[DFT-PBEsol] Hf2NiC (hafnium nickel carbide) (Cmcm), (110) slab, 13.1 Å thick layer: computed bandgap energy = 0.00 eV
[DFT (r2SCAN)] Au6AgIn2Sb (gold silver indium antimonide) (Cm), Pb atom occupying an In lattice site (10-fold site), 1 of 6 replaced: ΔE_sub = 0.56 eV
[r2SCAN+D3(BJ)] CsNiCl3-type cesium cadmium bromide, neutral Cd self-interstitial, 30-atom supercell, referenced to the pure elements (remark: doubtful: it includes the strain energy of another functional's geometry): E_form = 1.69 eV
[hybrid DFT (HSE06)] Sr-La-Bi compound SrLa2Bi9 (P4/mmm), Mg atom occupying a Bi lattice site (site 2 of 4), 1 of 18 replaced: density of states N(E) averaged over approximately E_F ± 0.4 eV = 0.430 states/eV per atom
[DFT (r2SCAN)] La-Pt-Ga compound LaPt6Ga4 (P-6m2), neutral La-on-Ga antisite (9-fold site), supercell of 33 atoms: density of states N(E) averaged over approximately E_F ± 0.4 eV = 0.355 states/eV per atom
[hybrid DFT (HSE06)] Mg2Ir3Sb (magnesium iridium antimonide) (P-3m1), (10-10) slab, 7.7 Å thick layer: density of states N(E) averaged over approximately E_F ± 0.2 eV = 0.448 states/eV per atom
[DFT-PBEsol] SrZnBiH (strontium zinc bismuth hydride) (P3m1), (11-20) slab, 13.5 Å thick layer: ionization potential = 4.31 eV
[r2SCAN+D3(BJ)-ATM] orthorhombic perovskite strontium zirconate (Pnma), Ag atom occupying a Sr lattice site, 1 of 8 replaced: total spin magnetic moment of the cell = 1 μ_B, maximum spin magnetic moment on a single atom = 0.342 μ_B
[DD-RSH-CAM] PdTeO3 (C2/m): computed bandgap energy = 3.02 eV
[PET-OMAD-S (machine-learned potential)] Sc-Ru-Cu-Ga compound Sc4RuCu2Ga (R-3m): formation enthalpy = -0.48 eV per atom
[DFT (LDA)] Hf4Ru5Sn (P4/mmm), (101) surface, 9.5 Å film: electron work function = 3.47 eV
[DFT (r2SCAN)] YMn4Si2 (yttrium manganese silicide) (Cmmm), neutral Y self-interstitial, 28-atom supercell, referenced to the pure elements (remark: doubtful: a missing or small moment may come from starting with too little spin, or none): E_form = 7.14 eV
[hybrid DFT (HSE06)] Ir2B3 (iridium boride) (P63/mmc), (10-10) slab, 8.0 Å thick layer: computed bandgap energy = 0.00 eV
[DFT (r2SCAN)] Sc-Ru-Zn compound Sc2RuZn4 (P4/nmm), (100) slab, 16.7 Å thick layer: average nearest-neighbor distance = 2.555 Å, film thickness (nucleus to nucleus) = 16.20 Å, minimum atomic pair distance r_min = 2.457 Å
[DFT (r2SCAN)] Rb2CuVS4 (rubidium copper vanadium sulfide) (Fddd), (010) slab, 13.2 Å thick layer: specific surface energy = 0.29 J/m²
[hybrid DFT (HSE06)] Na2KPO3S (Cm), neutral Na-on-K antisite, supercell of 32 atoms: computed largest spacing between adjacent energy levels near the Fermi level = 5.163 eV, computed energy of the lowest unoccupied state relative to the highest occupied state = 5.163 eV
[rev-vdW-DF2] W2S3Te (P3m1), P atom occupying a S lattice site (site 2 of 6), 1 of 18 replaced (remark: doubtful): computed largest spacing between adjacent energy levels near the Fermi level = 0.330 eV
[DFT (LDA)] CaCu2Al (P63/mmc), (10-10) surface, 7.3 Å film: density of states N(E) averaged over approximately E_F ± 0.2 eV = 0.572 states/eV per atom
[DFT (r2SCAN)] Zr-Pt-Al compound ZrPt6Al (P4/mmm), neutral Pt vacancy defect (next to 4 Al and 8 Pt), supercell of 32 atoms: density of states N(E) averaged over approximately E_F ± 0.4 eV = 0.411 states/eV per atom
[r2SCAN+SOC] LaPdGa2Si (lanthanum palladium gallium silicide) (Imm2), (100) slab, 6.3 Å thick layer: specific surface energy = 1.23 J/m²
[DFT-PBEsol] Ta3Nb4Co6 (R-3m): formation enthalpy = -0.26 eV per atom
[DFT-PBEsol] BaSrAu4 (Immm) (remark: without LO-TO splitting): top zone-centre optical mode = 126 cm⁻¹
[HISS+SOC] PdAu4Al (Amm2), (010) surface, 6.0 Å film (remark: doubtful: it includes the strain energy of another functional's geometry): specific surface energy = 1.21 J/m²
[DFT (r2SCAN)] HfMoSi (hafnium molybdenum silicide) (Pnma), neutral C interstitial defect, 24-atom supercell, referenced to the pure elements: E_form = 1.41 eV